CaZrP2 (R-3m) was studied in v2-sregTM, where its N(E) within ~0.4 eV of EF equals 0.154 states/eV per atom. a (100)-oriented NbZr4N4 surface (I4/m, no. 87) (7.1 Å thin film) was studied in HSEsol, where its N(E) within ~0.2 eV of EF equals 0.279 states/eV per atom.